Calculated properties

| Crystal | Symmetry | Functional | Formation energy [eV atom⁻¹] | experimental value |
|---|---|---|---|---|
| Sc2BiSe | P63/mmc | r2SCAN | -1.3 | - |
| (C4H3O2N2F)(C2H3OF3) | P21 | r2SCAN+rVV10 | -0.8 | - |
| Hf2TcAl | P4/mmm | r2SCAN | -0.6 | - |
| CaCuN | P42/mmc | r2SCAN+rVV10 | -0.7 | - |
| NaPrPb | P63/mmc | r2SCAN | -0.6 | - |
| K2NiF4-type Ca2SiO4 | I4/mmm | r2SCAN0 | -3.2 | Ca2SiO4 (beta, P21/c): formation enthalpy = -2307.5 kJ/mol, or -3.4165 eV/atom |
| Cu2WSe4 | I-42m | r2SCAN+rVV10 | -0.4 | - |
| Y11Ag4In9 | Cmmm | r2SCAN | -0.6 | - |
| Sr2Cu2ZrSe5 | C2/m | r2SCAN | -1.5 | - |
| Mg3Zr5 | Pmm2 | r2SCAN | 0.0 | - |
| W2AlSi3 | P4mm | r2SCAN | -0.3 | - |
| Sr3TiO5 | I4/mcm | r2SCAN | -3.2 | - |
| La4Bi2Te | I4/mmm | r2SCAN+rVV10 | -1.3 | - |
| Y4TlS2 | Cmcm | r2SCAN | -1.5 | - |
| Ba3Al2P4 | C2/c | r2SCAN | -1.2 | - |
| RbSc(SO4)2 | P-3m1 | r2SCAN+rVV10 | -2.2 | - |
| GaOF | Pmn21 | r2SCAN | -2.4 | - |
| PrZnSbO | P4/nmm | r2SCAN+rVV10 | -1.9 | - |
| MnFe5Co6 | Immm | r2SCAN | -0.2 | - |
| TmCu2Ge2 | I4/mmm | r2SCAN | -0.5 | - |
| ruarsite (RuAsS) | - | HSE06+D3 | -0.8 | - |
| Th2AsI2 | R-3m | rev-vdW-DF2 | -1.3 | - |
| Ge3As2P | C2/m | HSE06 | 0.0 | - |
| PdGeF6 | R-3 | r2SCAN | -2.2 | - |